Simulation summary

B4P2AsSb in Cm was studied in r²SCAN, where its mh* (harmonic average over directions) equals 0.258 m₀. Within HSE, Cd4 S3 Se2 Zn1 in C2 is found to have a median optical excitation energy of 6.728 eV and a formation energy referenced to the I4̄ phases of ZnCd₄Se₅ and ZnCd₄S₅ of 3.769 meV/atom. Within DD-r²SCANH, a neutral O-site vacancy (next to 5 Mg and 1 Zn) in Cd1 Mg6 O8 Zn1 in Cmmm (calculated in a cell of 32 atoms) is found to have a calculated largest gap near EF of 3.789 eV and a calculated E_LUMO − E_HOMO of 3.789 eV. Within r²SCAN, a substitutional Ga impurity at the Zn site (next to 12 Zn) in V1 Zn7 in Fm3̄m (1 in every 28 substituted) (remark: doubtful) is found to have a cell length a of 7.699 Å, a doped-site bond distance d_avg, averaged over the 12 nearest neighbours of 2.745 Å and a relative change in mean atomic volume of 2.344 %.